Relaxed structures from a DFT study of an ordered monolayer of the alcohol C12H26O (R-OH → RO* + H*, R = dodecyl, H* on a surface anion) on bare MgO(100)

They can include metastable forms, forms that only their symmetry keeps from distorting, and reference structures, such as a clean host or a free molecule. Many lattices were held, and may come from another functional. Learned potentials proposed many of the starting structures, and made any amorphous part.

A slab (24 C, 52 H, 15 Mg and 17 O atoms), relaxed in rev-vdW-DF2 with the first 10 atoms held:
108
Lattice="-5.9328 2.9664 0 -2.9664 -5.9328 0 0 0 42" pbc="T T F"
O -4.468 -4.457 1
Mg -5.951 -2.973 1.04
Mg -2.985 -2.973 1.04
O -7.435 -1.491 1
O -4.468 -1.491 1
O -1.502 -1.491 1
Mg -5.951 -0.007 1.04
Mg -2.985 -0.007 1.04
Mg -0.018 -0.007 1.04
O -4.468 1.476 1
O -5.958 -2.955 3.144
Mg -7.454 -1.492 3.112
Mg -4.46 -1.493 3.14
O -2.986 -0.006 3.128
Mg -4.472 1.49 3.141
Mg -4.442 -4.465 3.152
O -2.975 -2.983 3.165
Mg -1.507 -1.493 3.156
O -5.968 -0.017 3.151
O -0.004 -0.004 3.163
O -4.463 -4.469 5.233
Mg -5.885 -3.027 5.211
Mg -5.896 0.047 5.229
Mg -2.986 0.002 5.218
O -4.443 1.489 5.246
O -4.495 -1.452 5.254
O -1.52 -1.514 5.271
Mg -3.047 -2.896 5.41
O -7.339 -1.457 5.41
Mg -0.112 -0.083 5.419
H -7.599 -1.766 6.361
O -8.512 -2.591 7.364
O -3.158 -3.086 7.485
H -2.996 -4.079 7.707
H -6.899 -3.813 7.899
H -2.346 -1.3 8.121
C -4.933 2.445 8.27
H -5.541 1.512 8.356
C -2.855 -2.183 8.556
H -4.801 -1.273 8.576
H -2.137 -2.659 9.253
C -4.123 -1.771 9.297
H -7.163 -1.925 9.535
H -4.643 -2.689 9.63
H -3.808 -5.005 9.65
C -7.739 -2.864 9.651
H -3.374 0.075 10.167
C -3.133 -5.537 10.349
H -7.122 -3.529 10.286
C -3.87 -0.857 10.5
H -0.673 -0.559 10.59
H -5.853 0.006 10.574
H -3.159 -1.351 11.193
C -5.157 -0.519 11.259
H -2.456 -3.755 11.365
H -5.666 -1.461 11.542
C -2.96 -4.708 11.62
H -4.967 -3.906 11.647
H -4.461 1.284 12.246
C -4.267 -4.405 12.346
H -8.202 -2.266 12.311
C -4.954 0.331 12.515
H -1.03 -1.83 12.569
H -1.791 0.579 12.638
H -4.254 -0.189 13.2
H -3.589 -2.577 13.284
C -6.261 0.625 13.258
H -6.749 -0.331 13.531
C -4.077 -3.526 13.581
H -6.083 -2.721 13.62
H -5.594 2.436 14.241
H -3.371 -4.022 14.278
C -5.38 -3.22 14.317
C -6.08 1.479 14.514
H -5.868 -4.17 14.608
H -2.164 -0.696 14.563
H -5.377 0.97 15.204
H -4.711 -1.392 15.267
C -1.455 -1.196 15.254
H -1.937 -2.151 15.54
C -5.192 -2.346 15.556
H -7.2 -1.55 15.597
H -3.752 -5.306 16.206
H -4.483 -2.843 16.248
C -6.5 -2.058 16.29
C -1.265 -0.327 16.498
H -6.987 -3.016 16.557
H -3.282 0.458 16.569
H -0.55 -0.825 17.182
H -5.831 -0.255 17.285
C -2.56 -0.028 17.255
H -2.398 -3.356 17.536
C -6.332 -1.206 17.547
H -3.035 -0.978 17.568
H -4.858 -4.116 18.164
C -7.658 -0.907 18.247
H -5.652 -1.723 18.254
H -8.159 -1.86 18.495
C -2.354 0.864 18.481
H -4.391 1.64 18.587
H -1.625 0.385 19.161
C -3.649 1.15 19.24
H -1.086 -2.067 19.295
C -1.573 -3.032 19.513
H -4.105 0.218 19.614
H -2.55 -2.818 19.976
H -6.444 -4.121 20.105
H -6.886 -0.587 20.262

A slab (24 C, 52 H, 15 Mg and 17 O atoms), relaxed in rev-vdW-DF2 with the first 10 atoms held:
108
Lattice="-5.9328 2.9664 0 -2.9664 -5.9328 0 0 0 42" pbc="T T F"
O -4.468 -4.457 1
Mg -5.951 -2.973 1.04
Mg -2.985 -2.973 1.04
O -7.435 -1.491 1
O -4.468 -1.491 1
O -1.502 -1.491 1
Mg -5.951 -0.007 1.04
Mg -2.985 -0.007 1.04
Mg -0.018 -0.007 1.04
O -4.468 1.476 1
O -5.947 -2.968 3.137
Mg -7.448 -1.491 3.148
Mg -4.461 -1.498 3.133
O -5.954 -0.009 3.14
O -2.987 -0.012 3.137
Mg -4.477 1.485 3.136
Mg -4.45 -4.458 3.151
O -2.982 -2.968 3.162
Mg -1.502 -1.488 3.15
O -0.019 -0.011 3.156
Mg -5.968 -2.988 5.209
Mg -5.957 -0.001 5.205
Mg -2.976 0.022 5.204
O -4.48 -4.452 5.255
O -7.408 -1.495 5.292
O -4.494 -1.453 5.302
O -1.524 -1.503 5.309
O -4.46 1.463 5.258
Mg -8.888 -2.955 5.371
Mg -2.964 -3.021 5.354
H -4.068 -1.817 6.789
H -1.045 -1.127 7
O -3.556 -2.372 7.484
O -0.418 -0.515 7.497
H -4.971 -3.91 7.6
H -4.696 1.212 7.838
C -4.535 -3.114 8.24
C -5.526 1.685 8.402
H -6.713 -0.12 8.453
H -5.35 -2.433 8.561
H -2.997 -4.321 9.082
H -5.078 2.416 9.099
C -6.337 0.644 9.163
C -3.875 -3.755 9.44
H -2.206 0.455 9.487
H -1.303 -1.83 9.574
H -4.664 -0.549 9.885
H -3.498 -2.968 10.119
C -4.823 -4.693 10.184
C -5.555 -0.034 10.293
H -6.777 -1.819 10.395
H -5.725 -4.138 10.508
H -5.169 0.741 10.985
C -6.419 -1.024 11.08
H -0.286 0.051 11.073
H -7.331 -0.504 11.432
C -1.198 0.589 11.398
H -2.477 -1.155 11.455
H -4.815 -2.205 11.94
H -3.812 -4.555 12.092
C -2.109 -0.375 12.152
C -5.721 -1.669 12.279
H -6.981 -3.429 12.365
H -3.011 0.164 12.5
C -6.628 -2.632 13.05
H -5.364 -0.875 12.965
H -6.446 1.395 12.989
C -1.42 -1.041 13.341
H -2.667 -2.806 13.408
H -7.539 -2.094 13.375
H -5.045 -3.809 13.944
H -1.057 -0.258 14.037
C -2.317 -2.015 14.101
C -5.96 -3.275 14.266
H -4.247 0.892 14.338
H -3.229 -1.487 14.438
H -5.616 -2.48 14.957
H -6.653 -0.226 14.969
C -3.902 1.69 15.026
C -1.633 -2.663 15.303
H -2.865 -4.437 15.371
H -4.817 2.221 15.35
H -2.308 0.527 15.912
H -1.283 -1.87 15.994
C -2.538 -3.633 16.06
C -3.225 1.052 16.24
H -4.463 -0.723 16.324
H -3.463 -3.107 16.364
H -5.85 -4.082 16.927
H -6.88 -1.801 16.992
C -4.116 0.076 17.009
C -7.816 -1.292 17.291
H -0.121 -0.118 17.306
H -5.031 0.598 17.349
H -2.51 -1.088 17.869
C -2.794 -5.251 18.013
H -7.514 -0.491 17.994
C -3.421 -0.563 18.213
H -3.733 -4.742 18.297
H -4.674 -2.346 18.322
H -3.071 0.234 18.896
H -7.151 -3.43 19
C -4.317 -1.534 18.979
C -8.088 -2.907 19.254
H -5.208 -1.022 19.379
H -5.794 2.297 19.733
H -3.786 -1.999 19.826
H -7.843 -2.135 20.002

A slab (24 C, 52 H, 15 Mg and 17 O atoms), relaxed in rev-vdW-DF2 with the first 10 atoms held:
108
Lattice="-8.8991 5.9328 0 -2.9664 -2.9664 0 0 0 42" pbc="T T F"
O -4.468 -1.491 1
O -1.502 -1.491 1
Mg -5.951 -0.007 1.04
Mg -2.985 -0.007 1.04
Mg -0.018 -0.007 1.04
O -7.435 1.476 1
O -4.468 1.476 1
Mg -8.917 2.96 1.04
Mg -5.951 2.96 1.04
O -7.435 4.442 1
Mg -1.512 -1.479 3.132
O -5.952 -0.006 3.135
Mg -4.471 1.478 3.148
O -8.924 2.969 3.147
Mg -7.422 4.432 3.135
O -8.909 5.919 3.145
Mg -4.475 -1.483 3.15
O -2.979 -0.012 3.151
Mg -7.43 1.469 3.153
O -5.96 2.964 3.152
O -4.465 -1.492 5.245
Mg -5.953 -0.006 5.232
Mg -0.037 0.012 5.202
Mg -8.892 2.941 5.209
Mg -3.03 0.042 5.346
O -7.442 1.473 5.253
O -4.471 1.479 5.281
O -10.366 4.409 5.326
O -7.462 4.479 5.331
Mg -5.919 2.916 5.357
H -1.948 -1.101 6.84
H -6.983 4.062 6.929
O -2.574 -0.537 7.416
O -6.497 3.349 7.459
H -0.821 0.376 8.131
H -5.399 -0.811 8.241
H -7.712 1.247 8.214
C -1.837 0.094 8.474
C -8.711 0.924 8.562
H -9.357 2.988 8.603
H -3.639 1.116 9.036
C -2.558 1.336 8.973
C -9.434 2.082 9.239
H -1.735 -0.628 9.306
H -5.613 3.056 9.275
H -7.544 4.802 9.313
C -4.988 -1.217 10.344
H -3.902 -1.011 10.27
H -5.575 0.872 10.305
C -8.889 2.38 10.639
H -7.794 2.533 10.591
H -9.288 4.502 10.718
H -6.777 -0.208 11.021
C -5.689 -0.01 10.965
H -2.118 0.891 11.038
H -10.649 3.496 11.225
H -9.044 1.488 11.278
C -9.547 3.595 11.295
H -4.072 0.512 12.31
C -5.161 0.312 12.364
H -5.736 2.401 12.414
H -0.527 0.024 12.783
C -9.153 3.81 12.756
H -8.05 3.866 12.836
H -5.27 -0.586 13.004
C -5.859 1.493 13.038
H -6.949 1.301 13.079
H -1.971 -0.891 13.235
C -0.869 -0.859 13.359
H -9.458 2.929 13.354
C -5.34 1.772 14.449
H -4.249 1.962 14.409
H -5.901 3.862 14.519
C -9.43 5.274 14.836
H -3.688 -1.469 14.866
H -8.33 5.279 14.962
H -5.466 0.862 15.069
C -6.035 2.949 15.134
H -7.126 2.763 15.166
H -2.21 0.636 15.283
C -1.111 0.626 15.429
H -9.798 4.404 15.416
H -7.401 0.438 16.52
H -9.048 2.341 16.621
C -5.526 3.217 16.55
C -3.759 -2.168 16.914
H -3.882 -0.007 16.965
H -2.662 -2.206 17.059
C -9.189 1.427 17.233
H -5.661 2.304 17.163
H -7.315 4.212 17.256
H -5.399 -0.825 17.361
C -4.302 -0.872 17.516
H -1.201 -0.065 17.477
H -7.596 1.871 18.623
C -8.688 1.695 18.653
H -9.24 3.805 18.722
C -3.995 -0.719 19.006
H -4.115 1.459 19.076
H -2.9 -0.769 19.156
C -9.381 2.886 19.315
H -5.868 3.755 19.269
H -10.467 2.714 19.403
H -5.634 0.635 19.499
H -4.416 -1.582 19.555
C -4.537 0.582 19.597
H -8.988 3.076 20.326
H -4.292 0.678 20.666

A slab (12 C, 26 H, 9 Mg and 10 O atoms), relaxed in rev-vdW-DF2 with the first 6 atoms held:
57
Lattice="-5.9328 2.9664 0 -2.9664 -2.9664 0 0 0 42" pbc="T T F"
O -4.468 -1.491 1
O -1.502 -1.491 1
Mg -5.951 -0.007 1.04
Mg -2.985 -0.007 1.04
Mg -0.018 -0.007 1.04
O -4.468 1.476 1
Mg -4.461 -1.496 3.138
O -5.944 -0.014 3.142
O -2.988 -0.003 3.144
Mg -4.477 1.484 3.143
Mg -1.501 -1.491 3.153
O -0.022 -0.003 3.153
O -1.506 -1.484 5.247
Mg -5.967 0.009 5.235
Mg -2.982 -0.005 5.213
O -4.495 -1.459 5.339
O -4.453 1.461 5.283
Mg -5.914 2.923 5.348
H -4.029 -1.911 6.918
O -3.466 -2.577 7.434
H -6.628 0.592 7.907
H -2.529 -0.887 8.261
C -2.72 -1.952 8.495
H -4.537 2.172 8.605
C -7.331 0.293 8.707
H -3.324 -1.998 9.42
H -4.653 0.201 9.614
C -6.732 0.6 10.079
H -5.554 -1.209 10.182
H -6.582 1.692 10.186
C -5.414 -0.122 10.35
H -7.463 0.317 10.861
H -2.789 -0.237 11.377
C -4.893 0.108 11.769
H -3.685 -1.684 11.856
H -4.772 1.196 11.944
C -3.573 -0.602 12.068
H -5.659 -0.229 12.493
H -0.988 -0.725 13.15
C -3.103 -0.424 13.511
H -7.802 0.766 13.56
H -3.005 0.657 13.737
C -1.779 -1.125 13.814
H -3.884 -0.805 14.198
H -5.149 1.713 14.936
C -1.339 -0.987 15.271
H -6.014 0.218 15.306
H -1.26 0.087 15.529
C -5.944 1.289 15.581
H -2.128 -1.398 15.93
H -3.383 1.157 16.728
C -5.526 1.409 17.047
H -4.239 -0.351 17.117
C -4.191 0.728 17.343
H -5.466 2.48 17.318
H -6.317 0.977 17.688
H -3.902 0.835 18.4

A slab (12 C, 26 H, 9 Mg and 10 O atoms), relaxed in rev-vdW-DF2 with the first 6 atoms held:
57
Lattice="-5.9328 2.9664 0 -2.9664 -2.9664 0 0 0 42" pbc="T T F"
O -4.468 -1.491 1
O -1.502 -1.491 1
Mg -5.951 -0.007 1.04
Mg -2.985 -0.007 1.04
Mg -0.018 -0.007 1.04
O -4.468 1.476 1
Mg -4.459 -1.497 3.141
O -5.949 -0.012 3.145
O -2.991 0 3.139
Mg -4.474 1.481 3.137
Mg -1.498 -1.487 3.153
O -0.01 -0.009 3.151
O -1.489 -1.482 5.248
Mg -5.955 -0.008 5.217
Mg -2.97 -0.021 5.225
Mg -3.003 -2.933 5.341
O -4.48 -1.478 5.281
O -4.446 1.443 5.345
H -4.981 1.869 7.054
O -5.435 2.672 7.446
H -1.921 0.852 7.99
H -6.98 1.549 8.316
C -6.319 2.404 8.551
H -3.454 -1.401 8.721
C -4.151 -2.258 8.803
H -5.719 2.15 9.446
H -6.424 -0.85 9.623
H -4.956 -0.062 10.204
C -1.869 0.748 10.168
H -2.542 -0.122 10.291
C -5.624 -0.927 10.385
H -4.073 -2.316 10.965
H -7.797 0.588 11.303
C -6.221 -0.818 11.788
H -6.296 1.343 11.84
C -6.972 0.489 12.036
H -3.932 1.291 11.972
H -5.411 -0.915 12.537
H -3.194 -0.973 13.007
H -1.683 -0.2 13.487
C -7.528 0.604 13.456
C -2.346 -1.057 13.715
H -8.196 -0.255 13.664
H -6.694 0.515 14.18
H -4.489 0.435 14.742
C -2.86 -0.932 15.149
H -2.971 1.231 15.164
H -3.517 -1.793 15.382
C -3.615 0.367 15.421
H -2.007 -1.009 15.851
H -5.731 1.875 16.484
H -7.181 -0.29 16.937
C -4.084 0.498 16.87
H -4.721 -0.371 17.124
C -4.846 1.795 17.137
H -3.206 0.434 17.54
H -5.192 1.861 18.18

A slab (12 C, 26 H, 9 Mg and 10 O atoms), relaxed in rev-vdW-DF2 with the first 6 atoms held:
57
Lattice="-5.9328 2.9664 0 -2.9664 -2.9664 0 0 0 42" pbc="T T F"
O -4.468 -1.491 1
O -1.502 -1.491 1
Mg -5.951 -0.007 1.04
Mg -2.985 -0.007 1.04
Mg -0.018 -0.007 1.04
O -4.468 1.476 1
Mg -4.46 -1.498 3.141
Mg -1.5 -1.49 3.147
O -5.954 -0.002 3.139
O -2.98 -0.012 3.136
Mg -4.476 1.486 3.141
O -0.019 -0.007 3.16
Mg -5.932 -0.022 5.226
Mg -3.004 0.012 5.213
O -4.472 -1.485 5.265
O -1.517 -1.499 5.332
O -4.458 1.471 5.254
Mg -2.968 -2.957 5.355
H -7.018 1.84 6.899
O -6.358 2.349 7.483
H -2.619 0.983 8.142
H -4.075 -1.125 8.487
C -4.719 -1.957 8.832
C -0.978 -0.301 8.764
H -1.626 -1.135 9.096
H -6.064 2.709 9.473
H -6.816 -0.365 9.763
H -5.3 0.452 10.16
C -5.199 -1.707 10.262
C -5.951 -0.394 10.454
H -2.881 0.421 10.581
H -4.329 -1.726 10.948
H -2.12 -1.814 11.47
C -6.425 -0.208 11.897
H -6.533 1.954 11.881
C -7.179 1.095 12.149
H -4.103 1.902 12.18
H -5.55 -0.258 12.575
H -3.357 -0.367 13.172
C -1.72 -1.716 13.594
H -1.842 0.445 13.574
C -2.481 -0.417 13.849
H -8.292 0.387 13.865
H -6.778 1.198 14.273
H -4.589 1.092 14.892
H -6.033 -1.065 15.271
C -2.948 -0.26 15.295
H -3.591 -1.12 15.569
C -3.703 1.041 15.556
H -2.073 -0.315 15.971
H -5.8 2.567 16.61
H -7.248 0.41 17.042
C -4.151 1.198 17.009
C -7.878 -0.467 17.26
H -4.782 0.334 17.289
H -3.263 1.15 17.669
H -5.253 2.58 18.304

A slab (24 C, 52 H, 21 Mg and 23 O atoms), relaxed in rev-vdW-DF2 with the first 14 atoms held:
120
Lattice="-8.8991 2.9664 0 -2.9664 -5.9328 0 0 0 42" pbc="T T F"
O -4.468 -4.457 1
Mg -8.917 -2.973 1.04
Mg -5.951 -2.973 1.04
Mg -2.985 -2.973 1.04
O -10.401 -1.491 1
O -7.435 -1.491 1
O -4.468 -1.491 1
O -1.502 -1.491 1
Mg -8.917 -0.007 1.04
Mg -5.951 -0.007 1.04
Mg -2.985 -0.007 1.04
Mg -0.018 -0.007 1.04
O -7.435 1.476 1
O -4.468 1.476 1
Mg -4.475 -4.441 3.145
O -8.92 -2.977 3.135
O -2.989 -2.957 3.149
Mg -10.391 -1.499 3.123
Mg -4.493 -1.49 3.121
Mg -1.497 -1.485 3.132
O -8.922 -0.006 3.135
O -0.02 -0.001 3.13
Mg -7.426 1.467 3.141
O -5.938 -2.971 3.168
Mg -7.412 -1.495 3.167
O -5.942 -0.015 3.167
O -2.996 -0.022 3.157
Mg -4.475 1.473 3.164
O -4.439 -4.451 5.246
Mg -8.923 -2.964 5.23
Mg -2.917 -3.025 5.214
O -7.445 -1.496 5.248
Mg -8.912 -0.007 5.223
Mg -2.928 0.039 5.235
Mg -0.014 -0.01 5.228
O -10.387 -1.493 5.276
O -1.501 -1.493 5.282
O -7.468 1.511 5.265
O -4.486 1.452 5.276
Mg -6.045 -3.051 5.435
O -4.373 -1.446 5.395
Mg -6.03 0.072 5.432
H -4.648 -1.765 6.355
O -5.423 -2.538 7.387
H -3.56 -3.468 7.632
H -8.749 -1.176 7.635
O -6.159 -0.104 7.555
H -5.91 -1.093 7.707
H -2.532 0.802 7.765
H -7.784 1.103 7.907
C -4.511 -3.269 8.188
C -7.282 0.243 8.387
C -5.078 -4.61 8.648
C -8.242 -0.929 8.588
H -7.641 -1.823 8.84
H -4.25 -5.242 9.019
H -10.67 -2.242 9.041
H -4.219 -2.672 9.079
H -4.33 -0.301 9.223
H -6.949 -3.809 9.365
H -9.957 0.135 9.412
H -6.908 0.587 9.371
C -6.151 -4.486 9.725
C -9.283 -0.702 9.683
C -10.105 -1.965 9.954
H -9.408 -2.807 10.143
C -3.806 0.105 10.107
H -3.005 -0.618 10.359
H -5.711 -4.007 10.621
H -0.468 -0.549 10.607
H -8.772 -0.397 10.618
H -6.097 -1.397 10.658
H -2.915 -4.017 10.928
C -11.063 -1.838 11.139
H -5.514 1.014 11.077
C -4.783 0.206 11.279
C -8.808 2.787 11.489
C -5.536 -1.093 11.563
H -8.049 2.009 11.706
H -4.808 -1.907 11.753
H -10.499 -1.487 12.026
H -7.89 -2.521 12.12
H -2.175 -1.693 12.147
H -4.237 0.524 12.188
H -4.574 -5.194 12.469
H -7.202 -0.15 12.574
C -6.496 -0.987 12.748
C -0.861 -0.054 12.679
C -7.288 -2.267 13.015
C -1.589 -1.354 13.023
H -6.584 -3.112 13.152
H -9.744 0.813 13.211
H -3.259 -5.639 13.564
H -9.623 -3.68 13.616
H -3.855 -2.836 13.679
H -5.925 -0.713 13.656
H -8.901 -1.316 14.101
H -3.243 -0.413 14.052
C -8.204 -2.167 14.235
C -2.515 -1.228 14.235
C -9.009 -3.437 14.505
C -3.273 -2.514 14.564
H -5.349 1.641 14.636
H -2.548 -3.328 14.762
H -7.597 -1.921 15.128
H -1.924 -0.914 15.117
H -8.387 1.079 15.122
H -5.604 -3.953 15.184
H -10.604 -2.476 15.603
H -4.915 -1.542 15.578
C -9.915 -3.332 15.734
C -4.212 -2.376 15.764
C -7.753 1.327 15.989
C -4.999 -3.653 16.055
H -7.085 0.466 16.164
H -4.32 -4.491 16.288
H -9.298 -3.093 16.62
H -3.625 -2.086 16.655
H -5.681 -3.527 16.911
H -8.41 1.425 16.868

A slab (24 C, 52 H, 21 Mg and 23 O atoms), relaxed in rev-vdW-DF2 with the first 14 atoms held:
120
Lattice="-8.8991 2.9664 0 -2.9664 -5.9328 0 0 0 42" pbc="T T F"
O -4.468 -4.457 1
Mg -8.917 -2.973 1.04
Mg -5.951 -2.973 1.04
Mg -2.985 -2.973 1.04
O -10.401 -1.491 1
O -7.435 -1.491 1
O -4.468 -1.491 1
O -1.502 -1.491 1
Mg -8.917 -0.007 1.04
Mg -5.951 -0.007 1.04
Mg -2.985 -0.007 1.04
Mg -0.018 -0.007 1.04
O -7.435 1.476 1
O -4.468 1.476 1
Mg -4.463 -4.459 3.133
O -2.997 -2.973 3.142
Mg -7.444 -1.496 3.148
Mg -4.473 -1.488 3.135
Mg -1.494 -1.491 3.14
O -8.919 -0.006 3.134
O -5.945 -0.011 3.138
O -2.979 0 3.146
O -8.916 -2.975 3.151
O -5.941 -2.98 3.15
Mg -10.395 -1.503 3.154
O -0.029 -0.002 3.156
Mg -7.427 1.481 3.153
Mg -4.479 1.488 3.151
Mg -5.967 -2.953 5.244
Mg -2.967 -2.956 5.224
Mg -8.917 -0.025 5.23
Mg -5.96 -0.004 5.235
Mg -3.005 -0.015 5.218
O -10.42 -1.471 5.252
O -7.419 -1.483 5.274
O -4.465 -1.49 5.292
O -1.51 -1.486 5.274
O -7.441 1.447 5.269
O -4.454 1.47 5.287
Mg -8.878 2.914 5.289
O -4.487 -4.436 5.387
Mg -8.914 -2.966 5.383
H -3.949 -4.858 6.862
O -3.357 -5.415 7.504
O -9.242 -2.77 7.508
H -10.217 -2.655 7.616
H -4.909 0.701 7.599
H -1.964 -0.852 7.685
H -6.611 0.528 8.104
H -8.651 1.096 8.205
C -1.222 -0.332 8.323
C -5.624 0.919 8.413
C -8.672 -3.503 8.608
H -7.655 -3.095 8.75
H -4.29 -1.567 8.917
C -9.227 1.612 8.996
H -1.76 0.28 9.073
H -1.73 -2.995 9.209
H -6.023 -1.691 9.246
H -9.247 -3.277 9.521
C -5.076 -1.276 9.641
H -8.491 2.149 9.626
C -5.184 0.247 9.713
H -8.327 -0.838 9.805
C -9.957 0.576 9.85
H -4.207 0.661 10.032
H -3.873 -3.733 10.355
H -5.901 0.512 10.516
H -1.698 -1.884 10.596
C -8.963 -0.342 10.564
H -5.615 -3.842 10.657
H -10.309 -2.011 10.857
C -4.675 -3.401 11.043
C -4.782 -1.878 11.014
H -8.278 0.277 11.178
H -7.894 -2.733 11.344
H -3.841 -1.444 11.406
C -9.602 -1.404 11.457
H -5.575 -1.561 11.72
H -0.53 0.123 11.867
C -8.569 -2.319 12.118
H -10.215 -0.917 12.238
H -2.269 0.023 12.188
H -6.893 1.885 12.254
C -4.294 -5.45 12.548
C -4.404 -3.93 12.451
H -4.535 1.116 12.714
H -3.469 -3.474 12.832
H -7.924 -1.715 12.786
C -9.183 -3.468 12.914
H -5.207 -3.581 13.128
H -9.026 1.082 13.42
C -5.178 1.521 13.521
H -6.474 -0.202 13.635
H -9.823 -3.06 13.719
H -1.862 -1.986 13.757
C -1.038 0.002 13.969
C -0.92 -1.515 14.101
H -4.131 -1 14.109
H -7.473 -3.837 14.189
H -3.067 -5.461 14.325
C -5.798 0.366 14.304
H -1.834 0.366 14.646
C -4.774 -0.591 14.912
H -6.084 -2.302 15
H -8.611 -0.926 15.003
H -6.44 0.774 15.109
H -10.352 -1.018 15.364
H -3.74 -3.13 15.508
C -9.516 0.99 15.527
H -4.1 -0.028 15.588
C -5.414 -1.746 15.683
C -9.407 -0.529 15.655
H -8.574 1.462 15.865
H -1.405 -1.601 16.204
C -4.391 -2.705 16.289
H -6.064 -1.338 16.479
H -9.178 -0.836 16.688
H -4.877 -3.544 16.811
H -3.744 -2.187 17.017

A slab (24 C, 52 H, 21 Mg and 23 O atoms), relaxed in rev-vdW-DF2 with the first 14 atoms held:
120
Lattice="-8.8991 2.9664 0 -2.9664 -5.9328 0 0 0 42" pbc="T T F"
O -4.468 -4.457 1
Mg -8.917 -2.973 1.04
Mg -5.951 -2.973 1.04
Mg -2.985 -2.973 1.04
O -10.401 -1.491 1
O -7.435 -1.491 1
O -4.468 -1.491 1
O -1.502 -1.491 1
Mg -8.917 -0.007 1.04
Mg -5.951 -0.007 1.04
Mg -2.985 -0.007 1.04
Mg -0.018 -0.007 1.04
O -7.435 1.476 1
O -4.468 1.476 1
O -8.921 -2.972 3.141
O -5.948 -2.975 3.142
O -2.987 -2.981 3.146
Mg -10.402 -1.49 3.137
Mg -7.43 -1.49 3.135
Mg -4.461 -1.487 3.148
O -8.914 -0.005 3.141
O -5.955 -0.005 3.142
Mg -7.432 1.477 3.134
Mg -4.462 1.47 3.149
Mg -4.479 -4.463 3.152
Mg -1.51 -1.484 3.153
O -2.982 -0.007 3.159
O -0.018 -0.006 3.152
Mg -8.893 -2.955 5.242
Mg -5.96 -2.97 5.239
Mg -2.982 -2.973 5.243
Mg -8.93 -0.025 5.228
Mg -5.93 -0.016 5.241
Mg -0.027 0.003 5.245
O -4.46 -4.444 5.347
O -10.399 -1.499 5.28
O -7.432 -1.477 5.279
O -4.48 -1.508 5.275
O -1.485 -1.505 5.273
O -7.431 1.473 5.301
O -4.483 1.493 5.259
Mg -3.021 -0.024 5.374
H -7.353 1.677 6.917
H -5.132 -5.032 7.354
O -2.844 0.208 7.546
H -1.489 -1.367 7.645
H -8.769 0.276 7.838
H -6.542 -0.841 7.919
O -7.385 1.847 7.915
H -3.882 -2.177 8.017
C -2.202 -0.851 8.309
C -7.971 0.687 8.5
H -1.982 -3.611 8.688
C -3.225 -1.84 8.842
C -7.007 -0.442 8.842
H -8.563 -1.956 8.924
H -1.641 -0.401 9.145
H -6.465 -3.25 9.222
H -8.487 1.012 9.421
C -2.489 -3.026 9.48
H -6.188 -0.046 9.469
C -7.765 -1.549 9.576
H -3.883 -1.343 9.579
H -4.184 -4.362 9.706
H -10.965 -2.722 10.043
C -6.9 -2.701 10.08
H -1.679 -2.638 10.128
C -3.349 -3.971 10.318
H -8.542 -4.071 10.356
H -8.287 -1.098 10.444
H -6.047 -2.3 10.661
H -3.445 0.551 10.695
C -11.419 -2.162 10.883
C -7.701 -3.668 10.951
H -3.825 -3.411 11.145
H -1.187 -0.582 11.227
H -10.567 -1.744 11.456
H -7.88 1.141 11.509
C -3.907 1.118 11.525
H -8.165 -3.103 11.784
H -5.546 -0.267 11.808
C -0.333 -0.153 11.785
H -6.031 -4.402 12.113
H -3.377 -1.518 12.212
C -8.378 1.673 12.343
C -4.72 0.168 12.403
H -3.753 -5.523 12.623
H -10.005 0.265 12.565
H -7.871 -1.027 12.864
C -3.89 -0.958 13.018
H -7.555 2.094 12.953
H -5.512 -2.371 13.235
C -9.175 0.671 13.177
H -5.209 0.744 13.213
H -3.082 -0.524 13.639
H -3.329 -3.578 13.709
C -8.331 -0.484 13.713
C -4.716 -1.926 13.864
H -9.972 -1.87 13.989
H -9.66 1.195 14.023
H -7.814 -3.154 14.246
H -7.486 -0.081 14.302
C -3.889 -3.042 14.5
H -5.5 -4.476 14.628
C -9.123 -1.467 14.575
H -5.243 -1.36 14.657
H -3.332 -5.715 15.128
C -8.274 -2.625 15.102
H -3.12 -2.599 15.162
C -4.727 -4.046 15.293
H -9.577 -0.925 15.428
H -6.938 1.886 15.395
H -7.431 -2.216 15.688
C -3.891 -5.169 15.906
C -9.06 -3.616 15.958
H -5.278 -3.514 16.09
H -5.458 1.483 16.298
H -1.551 0.034 16.443
H -3.152 -4.77 16.619
H -9.478 -3.125 16.852
